Computed values

We ran DFT-r2SCAN on monoclinic CaPbGa$_{2}$O$_{5}$ in Cm, monoclinic and found that its average ε$_{∞}$ is 4.638 and its polarization-averaged long-wavelength refractive index is 2.154.
We ran DFT-r2SCAN on tetragonal Ca$_{2}$OTe in P4/nmm, tetragonal and found that its effective mass of electrons is 0.36 m0.
We ran PET-OMat-S (machine-learned potential) on layered hexagonal MgMoN$_{2}$ ((11$\bar{2}$0) in-plane biaxial strain of +1.6%) and found that its frequency of the lowest Γ-point optical mode (negative values denote imaginary frequencies) is 106.0 cm^-1, its direction-averaged lattice contribution to the thermal conductivity at room temperature is 40.51 W/mK, its κ$_{ph}$(300 K) perpendicular to the c axis is 52.31 W/mK, its c-axis component of the lattice thermal conductivity tensor at room temperature is 16.93 W/mK and its mean κ$_{lat}$ of the monoisotopic crystal at room temperature is 47.60 W/mK.
When monoclinic Zr$_{2}$TiSe$_{4}$Te$_{2}$ in C2/m, monoclinic is calculated with rVV10, the frequency of the lowest Γ-point optical mode (negative values denote imaginary frequencies) is 53.68 cm^-1.
We ran DFT-PBEsol on orthorhombic TaNb$_{2}$Ti$_{2}$Mo in Cmmm, orthorhombic and found that its compression modulus is 169 GPa.
When trigonal ordered Al$_{0.5}$Ga$_{0.5}$P$_{0.75}$As$_{0.25}$ in P3m1, trigonal is calculated with DFT-HSE06, the calculated lowest direct band-gap energy E$_{dir}$ is 2.190 eV.
We ran DFT-PBEsol on tetragonal LaRu$_{2}$Si$_{2}$N in I4/mmm, tetragonal (ε = +3% along [110], all other strain components zero) and found that its frequency of the lowest Γ-point optical mode (negative values denote imaginary frequencies) is 39.10 cm^-1.
We ran DFT-HSE06 on tetragonal BeGaAlTe$_{4}$ in I$\bar{4}$, tetragonal ((001) in-plane biaxial strain of +1.6%) and found that its calculated lowest direct band-gap energy E$_{dir}$ is 2.407 eV, its energy relative to the unstrained structure is 2.947 meV/atom and its avg. in-plane stress (+ = tension) is 0.993 GPa.